Calculated properties

With DFT-r2SCAN, we obtain for Sc$_{12}$ZrAl$_3$ in P4/mmm, #123 a Sc–Sc nearest-neighbor distance of 3.09 angstrom, a distance between the nearest scandium and aluminum atoms of 3.12 angstrom and a distance between the nearest scandium and zirconium atoms of 3.17 angstrom.